DFT results

pristine (100) surface of TiN, reaction [C6H5N]H* + TiBr4 → [C6H5N]TiBr3* + HBr at a full inhibitor layer of aniline (bound by aniline → C6H6N* + ½ H2; 4.5 per nm²), less one molecule per cell,, 1.78 nm² cell by optB88-vdW//r2SCAN+rVV10 (remark: not checked against measurements; from a constrained structure, not a true saddle; the top may be a constrained point on the way into the layer) → ΔE‡ relative to the separated reactants -0.21 eV
clean Ru(0001) surface, reaction Hf(NMe2)4 → Hf(NMe2)3* + NMe2* (Hf(NMe2)4 = tetrakis(dimethylamido)hafnium) at a full inhibitor layer of phenol (bound by phenol → C6H5O* + ½ H2; 2.5 per nm²), less one molecule per cell,, 1.57 nm² cell by r2SCAN+rVV10 (remark: not checked against measurements; the inhibitors move aside, over an unknown barrier) → ΔE‡ relative to the separated reactants -0.41 eV, activation barrier from the adsorbed state 0.73 eV, ΔETS, inhibited minus uninhibited surface, each at its best site 2.79 eV, ΔEr for forming the adsorbed products from the non-interacting reactants -2.43 eV
clean Cu(111) surface, reaction Cu(dmap)2 → C10H23CuN2O2* + H* (by C-H scission; Cu(dmap)2 = bis(1-dimethylamino-2-propoxo)copper), 1.48 nm² cell by rev-vdW-DF2//r2SCAN+rVV10 (remark: r2SCAN+rVV10 missed its lab check on barriers) → ΔE‡ relative to the separated reactants -1.25 eV
amorphous HfO2 with 6.7 OH/nm², reaction O-[C6H11]* + MoO2Cl2 → O-MoOCl2(O[C6H11])* at a full inhibitor layer of 3-hexyne (bound by hexyne + H* → C6H11*; 2.5 per nm²), less one molecule per cell,, 1.19 nm² cell by r2SCAN+rVV10 (remark: not checked against measurements; from a constrained structure, not a true saddle; one patch of a glass that a learned potential made) → ΔE‡ relative to the separated reactants 0.64 eV, activation barrier from the adsorbed state 1.60 eV